Simulation summary

Task: estimate the r2SCAN with spin–orbit coupling result for RhGaMgO4 [Imma] (remark: The undoped crystal's own electrons and holes change the coefficient by 10 μV/K or more up to 10¹⁸ per cm³ at 900 K, and the second set's often at heavier doping and lower temperature too. Those values hang on the gap, and on giving electrons and holes the same relaxation time. r2SCAN usually makes a gap too narrow. HSE06 gives these bands a gap of 2.60 eV).
Answer: n_i at 600 K 2.5e+15 cm^-3 and n_i at 900 K 1.7e+17 cm^-3

Q: What does r2SCAN with spin–orbit coupling give for ReTi2B2 [P4/mbm] (remark: The undoped crystal's own electrons and holes change the coefficient by 10 μV/K or more up to 10²¹ per cm³ at 300 K, up to 10²¹ at 600 K and up to 10²¹ at 900 K, and the second set's often at heavier doping and lower temperature too. Those values hang on the overlap, and on giving electrons and holes the same relaxation time. r2SCAN can close a real gap. HSE06 gives these bands no gap)?
A: The n_i at 300 K is 8.1e+21 cm^-3, the n_i at 600 K is 8.1e+21 cm^-3 and the n_i at 900 K is 8.1e+21 cm^-3.

Q: What does HSE06 with spin–orbit coupling give for monoclinic Ag2CO3?
A: The n_i at 900 K is 1.4e+15 cm^-3.

Task: estimate the HSE06 with spin–orbit coupling result for HfSeS [P3m1].
Answer: n_i at 900 K 5.3e+16 cm^-3

Task: estimate the HSE06 with spin–orbit coupling result for PtP2S6 [C2].
Answer: n_i at 900 K 3.9e+15 cm^-3

Q: What does r2SCAN with spin–orbit coupling give for BiCa3P [Pnma] (remark: The undoped crystal's own electrons and holes change the coefficient by 10 μV/K or more up to 10¹⁸ per cm³ at 900 K, and the second set's often at heavier doping and lower temperature too. Those values hang on the gap, and on giving electrons and holes the same relaxation time. r2SCAN usually makes a gap too narrow. HSE06 gives these bands a gap of 1.12 eV)?
A: The n_i at 600 K is 7.9e+14 cm^-3 and the n_i at 900 K is 8.1e+16 cm^-3.

Q: What does HSE06 with spin–orbit coupling give for In2MgSe4 [R-3m]?
A: The n_i at 900 K is 2.9e+16 cm^-3.

Q: What does r2SCAN with spin–orbit coupling give for orthorhombic RuB2 (remark: The undoped crystal's own electrons and holes change the coefficient by 10 μV/K or more up to 10²¹ per cm³ at 300 K, up to 10²¹ at 600 K and up to 10²¹ at 900 K, and the second set's often at heavier doping and lower temperature too. Those values, of which some even have their sign reversed, hang on the overlap, and on giving electrons and holes the same relaxation time. r2SCAN can close a real gap. HSE06 gives these bands no gap)?
A: The n_i at 300 K is 3.4e+21 cm^-3, the n_i at 600 K is 3.5e+21 cm^-3 and the n_i at 900 K is 3.6e+21 cm^-3.

Q: What does HSE06 with spin–orbit coupling give for stannite CdCu2GeS4?
A: The n_i at 900 K is 2.1e+15 cm^-3.

Task: estimate the r2SCAN with spin–orbit coupling result for ScPSe2S2 [P-1].
Answer: n_i at 900 K 1.8e+16 cm^-3

Task: estimate the r2SCAN with spin–orbit coupling result for pyrite-type MgTe2.
Answer: n_i at 900 K 7.1e+16 cm^-3

Q: What does r2SCAN with spin–orbit coupling give for Cu3Ag3P2S8 [P1]?
A: The n_i at 900 K is 7.7e+15 cm^-3.

Q: What does r2SCAN with spin–orbit coupling give for Ga2In6PtO8 [Fm-3m] (remark: The undoped crystal's own electrons and holes change the coefficient by 10 μV/K or more up to 10¹⁸ per cm³ at 600 K and up to 10¹⁹ at 900 K, and the second set's often at heavier doping and lower temperature too. Those values, of which some even have their sign reversed, hang on the gap, and on giving electrons and holes the same relaxation time. r2SCAN usually makes a gap too narrow. HSE06 gives these bands a gap of 1.47 eV; The holes are so heavy that they may hop rather than move in bands, which the calculation assumes)?
A: The n_i at 600 K is 2.1e+16 cm^-3 and the n_i at 900 K is 5.8e+17 cm^-3.

Task: estimate the r2SCAN with spin–orbit coupling result for Au3GeP7 [P2_1/m] (remark: The undoped crystal's own electrons and holes change the coefficient by 10 μV/K or more up to 10²⁰ per cm³ at 300 K, up to 10²¹ at 600 K and up to 10²¹ at 900 K, and the second set's often at heavier doping and lower temperature too. Those values hang on the overlap, and on giving electrons and holes the same relaxation time. r2SCAN can close a real gap. HSE06 gives these bands no gap).
Answer: n_i at 300 K 1.8e+20 cm^-3, n_i at 600 K 2.2e+20 cm^-3 and n_i at 900 K 2.8e+20 cm^-3

Q: What does HSE06 with spin–orbit coupling give for BiInS2 [C2/m]?
A: The n_i at 300 K is 9.4e+19 cm^-3, the n_i at 600 K is 1.1e+20 cm^-3 and the n_i at 900 K is 1.4e+20 cm^-3.

Task: estimate the r2SCAN with spin–orbit coupling result for InCuTeS [I2_12_12_1] (remark: The undoped crystal's own electrons and holes change the coefficient by 10 μV/K or more up to 10¹⁸ per cm³ at 300 K, up to 10¹⁹ at 600 K and up to 10²⁰ at 900 K, and the second set's often at heavier doping and lower temperature too. Those values, of which some even have their sign reversed, hang on the gap, and on giving electrons and holes the same relaxation time. r2SCAN usually makes a gap too narrow. HSE06 gives these bands a gap of 0.71 eV).
Answer: n_i at 300 K 9.1e+16 cm^-3, n_i at 600 K 1.7e+18 cm^-3 and n_i at 900 K 6.9e+18 cm^-3